Crystal  Symmetry  Case  Method  Remark  Net spin on all the Hf atoms [electrons]  Net spin on all the O atoms [electrons]  Net spin on all the Sr atoms [electrons]
HfO2  Pca21  Sr on Hf's site, charge -1, spin 1/2, about C1 symmetry  DD-PBE0 on HSE06 geometries  this charge is never the stable one; the electron may be partly the host's own  -0.02  1.00  0.02